formula & space group & system & theory & remark & result \\
\hline
alpha-quartz SiO2 & P3221 & vacancy of O next to a vacancy of O, charge +1, spin 1/2, about C1 symmetry, nucleus: O with 2 Si at 1.61 to 1.64 Å, 1.64 Å from the atom with the most spin, the lower in isotropic coupling's size of 2 such & PBEsol on HSE06 geometries & this charge is never the stable one & isotropic ¹⁷O hyperfine coupling a -15.9 MHz; axial ¹⁷O hyperfine coupling b (A∥ = a + 2b) -10.8 MHz; quadrupole coupling eQVzz/h of ¹⁷O -5.17 MHz; net spin on the atom (in its Voronoi cell) 0.069 electrons \\
monoclinic HfO2 & P21/c & vacancy of Hf next to a vacancy of O, charge -3, spin 1/2, on the O site with 3 Hf at a mean 2.08 Å, about C1 symmetry, nucleus: O with 4 Hf at 2.12 to 2.26 Å, 4.88 Å from the atom with the most spin & r²SCAN on HSE06 geometries & in a test radical the isotropic part was over 25% off the all-electron value & isotropic ¹⁷O hyperfine coupling a -8.89 MHz; axial ¹⁷O hyperfine coupling b (A∥ = a + 2b) -1.25 MHz \\